DFT results

Task: estimate the r2SCAN+rVV10 result for one NO molecule on a freestanding h-BN monolayer with one hydrogen-passivated nanopore (a six-atom hexagon removed, 6 rim atoms, one H per rim atom) (permeation TS) (remark: the molecule can also react with the sheet).
Answer: N-O bond length in the molecule 1.163 Å, aperture widening (avg. in-plane shift of nearest atoms away from guest) 0.13 Å, maximum displacement d_max of any atom in the sheet 1.39 Å, substrate deformation energy 0.64 eV and total spin magnetic moment 1 μ_B